Calculated properties

1. surface-hydroxylated m-HfO2(-111) (2.3 OH_t and 2.3 OH_br per nm²), C atom (bonded to H and 2 N; C-N 1.33 Å) of intact adsorbed 1,2,4-triazole, θ = 0.76 nm⁻²: HSE06 ΔSCF on r2SCAN+rVV10 geometries (remark: not checked against measurements) core-level C 1s binding-energy shift (relative to C bonded to H and 2 N in gaseous triazole, 1.32 and 1.34 Å from its heavy neighbours) -0.63 eV
2. clean TiN(100), C atom (bonded to 2 H, N and C; one of 3 alike) of intact adsorbed NEt3, θ = 0.86 nm⁻²: r2SCAN ΔSCF on r2SCAN+rVV10 geometries (remark: not checked against measurements; the hole is probably overscreened in this small cell) core-level C 1s binding-energy shift (relative to C bonded to 2 H, N and C in gaseous NEt3, after adding the adsorbate-free surface's work function) -1.12 eV, final-state (screening) part of the C 1s shift (relative to C bonded to 2 H, N and C in gaseous NEt3, after adding the adsorbate-free surface's work function) -1.88 eV
3. adsorbate-free Mo (110) facet, C atom (in C2H6Al; bonded to 3 H and Al, and to Mo of the surface) of reacted AlMe2Cl (split into C2H6Al (on Mo) and Cl (on Mo)), θ = 0.89 nm⁻²: RPBE ΔSCF on r2SCAN+rVV10 geometries (remark: not checked against measurements; other products may be lower) chemical shift of the carbon 1s binding energy relative to carbon bound to 3 H and Al in vapour-phase dimethylaluminium chloride, after adding the work function that the surface has before adsorption -1.99 eV
4. a-Si3N4 surface at coverages of 4.3 nm⁻² for NH2 and 4.3 nm⁻² for NH, C atom (in C4F5; bonded to F and C, and to N of the surface) of reacted hexafluorobutadiene (split into C4F5 (on N) and F (on Si)), θ = 0.86 nm⁻²: HSE06 ΔSCF on r2SCAN+rVV10 geometries (remark: not checked against measurements; one small patch, and a learned potential made the glass; the surface is metastable, as it has a lower form; other products may be lower) ΔE_B(C 1s) relative to C coordinated by 2 F and one C in C4F6 gas -3.95 eV
5. Si0.5Ge0.5(100)-(2×1), with one H on each dimer atom, C atom (in C6H18HfN3; bonded to 3 H and N; one of 6 alike) of the adsorbed product of the step Si-H* + Hf(NMe2)4 → Si-Hf(NMe2)3* + HNMe2, coverage 0.82 per nm²: HSE06 ΔSCF on r2SCAN+rVV10 geometries (remark: not checked against measurements; one random arrangement of the alloy; the product may have lower forms) C 1s CLS vs. the C site with one N and 3 H as bonded neighbours in gas-phase TDMAHf -0.20 eV
6. clean RuAl(110), C atom (in C4H4S; bonded to H, C and S, and to Al and Ru of the surface) of reacted thiophene (rearranged), θ = 1.00 nm⁻²: PBEsol ΔSCF on r2SCAN+rVV10 geometries (remark: not checked against measurements; other products may be lower) core-level C 1s binding-energy shift (relative to C bonded to H, C and S in gaseous thiophene, after adding the adsorbate-free surface's work function) -1.44 eV
7. bare Si(100) in the p(2×2) buckled-dimer reconstruction, C atom (bonded to H and 2 C) of intact adsorbed acetylacetone (enol), θ = 0.85 nm⁻²: PBEsol ΔSCF on r2SCAN+rVV10 geometries (remark: not checked against measurements; at best metastable, as a reacted form is lower) chemical shift ΔE_b of the C 1s photoelectron line, taking C attached to H and 2 other C in gaseous acetylacetone as zero -1.17 eV
8. hydroxylated α-cristobalite SiO2(101) (single silanols, 4.9 OH/nm²), C atom (in a molecule with no bond to the surface; bonded to 3 H and O) of intact adsorbed Hf(MeCp)2Me(OMe), θ = 0.61 nm⁻²: r2SCAN ΔSCF on r2SCAN+rVV10 geometries (remark: not checked against measurements) core-level C 1s binding-energy shift (relative to C bonded to 3 H and O in gaseous Hf(MeCp)2Me(OMe)) -0.16 eV, initial-state part of the C 1s shift (relative to C bonded to 3 H and O in gaseous Hf(MeCp)2Me(OMe)) 0.47 eV, final-state (screening) part of the C 1s shift (relative to C bonded to 3 H and O in gaseous Hf(MeCp)2Me(OMe)) -0.63 eV
9. OH-terminated amorphous InGaZnO4 (6.9 OH nm⁻²), C atom (in C4H10Al; bonded to 2 H, C and Al; C-C 1.54 Å, C-Al 2.01 Å) of reacted AlEt3 (split into C4H10Al (on O) and C2H5 (on Ga)), θ = 0.86 nm⁻²: r2SCAN ΔSCF on r2SCAN+rVV10 geometries (remark: not checked against measurements; one small patch, and a learned potential made the glass; the surface is metastable, as it has a lower form; other products may be lower) C 1s chemical shift referenced to C attached to 2 H, C and Al in triethylaluminum (TEA) vapor -0.98 eV, initial-state part of the C 1s shift (relative to C bonded to 2 H, C and Al in gaseous AlEt3) 0.23 eV, final-state (screening) part of the C 1s shift (relative to C bonded to 2 H, C and Al in gaseous AlEt3) -1.21 eV
10. nitrided SiO2 on the polar faces of 4H-SiC, C atom (bonded to 1 H at 1.10 Å and 3 Si at 1.92 to 1.96 Å; bonded to the added H; 3.9 Å into the 4H-SiC from the interface at the Si face (0001) of 4H-SiC) at interstitial H (charge +1; 4.5 Å into the 4H-SiC from the interface at the Si face (0001) of 4H-SiC) in a stack: HSE06 ΔSCF (remark: atoms' shifts narrowly missed their lab check; one small model of the interface) C 1s core-level shift relative to the mean binding energy inside defect-free 4H-SiC 1.55 eV
11. (0001) face of ruthenium with 25% of its hcp hollows filled by oxygen in a 2×2 superstructure, C atom (bonded to H and 2 C; one of 3 alike) of intact adsorbed MgCp2, θ = 0.99 nm⁻²: PBEsol ΔSCF on r2SCAN+rVV10 geometries (remark: not checked against measurements; partly dissociated, with a bond stretched by over 18%) core-level C 1s binding-energy shift (relative to C bonded to H, 2 C and Mg in gaseous MgCp2, after adding the adsorbate-free surface's work function) -1.02 eV
12. (0001)-oriented α-Al2O3 with its surface hydroxylated to 15.3 bridging OH per nm², C atom (bonded to 3 H and Al; one of 2 alike) of intact adsorbed AlMe2F, θ = 0.73 nm⁻²: PBEsol ΔSCF on r2SCAN+rVV10 geometries (remark: not checked against measurements) core-level C 1s binding-energy shift (relative to C bonded to 3 H and Al in gaseous AlMe2F) -2.29 eV
13. cubic C (carbon) (space group Fd-3m), substitutional selenium, charge 0, atom: C with 4 C at 1.53 to 1.55 Å, 2.7 Å from the defect: PBEsol ΔSCF on r2SCAN geometries (remark: such values missed their lab check) C 1s core-level shift (CLS) referenced to the ideal bulk crystal 0.29 eV
14. clean m-ZrO2(-111), C atom (bonded to 3 H and C) of intact adsorbed EtSH, θ = 0.75 nm⁻²: PBEsol ΔSCF on r2SCAN+rVV10 geometries (remark: not checked against measurements) C 1s XPS chemical shift from C bound to 3 H and one C in gas-phase CH3CH2SH -0.80 eV
15. Ir(111), with a quarter layer of O in fcc hollows (2×2), C atom (bonded to H and 2 C; one of 4 alike) of intact adsorbed benzotriazole, coverage 0.98 per nm²: r2SCAN ΔSCF on r2SCAN+rVV10 geometries (remark: not checked against measurements; a charge-transfer final state, so the main line may lie higher) core-level C 1s binding-energy shift (relative to C bonded to H and 2 C in gaseous benzotriazole, 1.38 and 1.40 Å from its heavy neighbours, after adding the adsorbate-free surface's work function) -0.46 eV, final-state (screening) part of the C 1s shift (relative to C bonded to H and 2 C in gaseous benzotriazole, 1.38 and 1.40 Å from its heavy neighbours, after adding the adsorbate-free surface's work function) -1.88 eV
16. NiSi(010) (clean surface, Pnma indexing, b = shortest axis), C atom (bonded to 3 H and C) of intact adsorbed Pt(MeCp)Me3, θ = 0.89 nm⁻²: PBEsol ΔSCF on r2SCAN+rVV10 geometries (remark: not checked against measurements; the thin slab distorts; the surface is metastable, as it has a lower form; partly dissociated, with a bond stretched by over 18%; at best metastable, as a reacted form is lower; a charge-transfer final state, so the main line may lie higher) core-level C 1s binding-energy shift (relative to C bonded to 3 H and C in gaseous Pt(MeCp)Me3, after adding the adsorbate-free surface's work function) -0.87 eV